transition-state theory on RPBE with r2SCAN+rVV10's prefactor run on single Cu adatom at an Sn-substituted A-type step of Cu(111), with every second edge atom replaced by Sn (remark: the same calculation in r2SCAN+rVV10 missed its lab check on barriers; the adatom is metastable, as it's lower once it enters or rearranges the surface; the added element's arrangement is assumed; only a scale, as the barrier is under 3 kT) finished: on-terrace surface-diffusion hopping rate per path at 25 °C = 1.8e+11 s⁻¹, on-terrace surface-diffusion hopping rate per path at 100 °C = 2.9e+11 s⁻¹, on-terrace surface-diffusion hopping rate per path at 250 °C = 5.1e+11 s⁻¹, on-terrace surface-diffusion hopping rate per path at 400 °C = 6.9e+11 s⁻¹
transition-state theory on RPBE with r2SCAN+rVV10's prefactor run on single Co adatom at a square-microfacet (A-type) step on the Al(111) surface (remark: the same calculation in r2SCAN+rVV10 missed its lab check on barriers; the adatom is metastable, as it's lower once it enters or rearranges the surface) finished: on-terrace surface-diffusion hopping rate per path at 25 °C = 3e+09 s⁻¹, on-terrace surface-diffusion hopping rate per path at 100 °C = 1.2e+10 s⁻¹, on-terrace surface-diffusion hopping rate per path at 250 °C = 6.2e+10 s⁻¹, on-terrace surface-diffusion hopping rate per path at 400 °C = 1.5e+11 s⁻¹
transition-state theory on RPBE run on single Mo adatom at a close-packed step of fcc Co(100) (remark: the same calculation in r2SCAN+rVV10 missed its lab check on barriers; the adatom is metastable, as it's lower once it enters or rearranges the surface) finished: on-terrace surface-diffusion hopping rate per path at 25 °C = 1.4 s⁻¹, on-terrace surface-diffusion hopping rate per path at 100 °C = 400 s⁻¹, on-terrace surface-diffusion hopping rate per path at 250 °C = 250000 s⁻¹, on-terrace surface-diffusion hopping rate per path at 400 °C = 8.7e+06 s⁻¹
transition-state theory on RPBE run on a single Ni adatom at an A step (with a square microfacet) of Ni(111) (remark: the same calculation in r2SCAN+rVV10 missed its lab check on barriers) finished: on-terrace surface-diffusion hopping rate per path at 25 °C = 5.5e+10 s⁻¹
transition-state theory on RPBE with PBEsol's prefactor run on single Ir adatom at an Ru-substituted A-type step of Ir(111), with every second edge atom replaced by Ru (remark: the same calculation in r2SCAN+rVV10 missed its lab check on barriers; the added element's arrangement is assumed) finished: on-terrace surface-diffusion hopping rate per path at 25 °C = 13000 s⁻¹, on-terrace surface-diffusion hopping rate per path at 100 °C = 630000 s⁻¹, on-terrace surface-diffusion hopping rate per path at 250 °C = 5.2e+07 s⁻¹, on-terrace surface-diffusion hopping rate per path at 400 °C = 5.9e+08 s⁻¹
transition-state theory on r2SCAN+rVV10 with PBEsol's prefactor run on isolated W adatom at the B-type step (triangular microfacet) on Pt(111) (remark: this method missed its lab check on barriers; the adatom is metastable, as it's lower once it enters or rearranges the surface; the slab's magnetism may be an artefact) finished: on-terrace surface-diffusion hopping rate per path at 25 °C = 7.1e+06 s⁻¹, on-terrace surface-diffusion hopping rate per path at 100 °C = 1e+08 s⁻¹, on-terrace surface-diffusion hopping rate per path at 250 °C = 2.1e+09 s⁻¹, on-terrace surface-diffusion hopping rate per path at 400 °C = 1.2e+10 s⁻¹
transition-state theory on RPBE with PBEsol's prefactor run on single Rh adatom at an Sb-substituted B-type step of Rh(111), with every second edge atom replaced by Sb (remark: the same calculation in r2SCAN+rVV10 missed its lab check on barriers; the adatom is metastable, as it's lower once it enters or rearranges the surface; the added element's arrangement is assumed) finished: on-terrace surface-diffusion hopping rate per path at 25 °C = 1.2e+09 s⁻¹, on-terrace surface-diffusion hopping rate per path at 100 °C = 5.5e+09 s⁻¹, on-terrace surface-diffusion hopping rate per path at 250 °C = 3e+10 s⁻¹, on-terrace surface-diffusion hopping rate per path at 400 °C = 7.8e+10 s⁻¹
transition-state theory on r2SCAN+rVV10 run on a single Mg adatom at a close-packed step of Mo(110) (remark: this method missed its lab check on barriers; the slab's magnetism may be an artefact) finished: on-terrace surface-diffusion hopping rate per path at 25 °C = 1.2e+09 s⁻¹, on-terrace surface-diffusion hopping rate per path at 100 °C = 5.6e+09 s⁻¹, on-terrace surface-diffusion hopping rate per path at 250 °C = 3.3e+10 s⁻¹, on-terrace surface-diffusion hopping rate per path at 400 °C = 9e+10 s⁻¹
transition-state theory on RPBE with r2SCAN+rVV10's prefactor run on a single Rh adatom at a close-packed step of W(110) (remark: the same calculation in r2SCAN+rVV10 missed its lab check on barriers) finished: on-terrace surface-diffusion hopping rate per path at 25 °C = 0.28 s⁻¹, on-terrace surface-diffusion hopping rate per path at 100 °C = 100 s⁻¹, on-terrace surface-diffusion hopping rate per path at 250 °C = 86000 s⁻¹, on-terrace surface-diffusion hopping rate per path at 400 °C = 3.6e+06 s⁻¹
transition-state theory on r2SCAN+rVV10 with PBEsol's prefactor run on single Mo adatom at a square-microfacet (A-type) step on the Ru(0001) surface (remark: this method missed its lab check on barriers; the slab's magnetism may be an artefact) finished: on-terrace surface-diffusion hopping rate per path at 25 °C = 330 s⁻¹, on-terrace surface-diffusion hopping rate per path at 100 °C = 33000 s⁻¹, on-terrace surface-diffusion hopping rate per path at 250 °C = 6.3e+06 s⁻¹, on-terrace surface-diffusion hopping rate per path at 400 °C = 1.2e+08 s⁻¹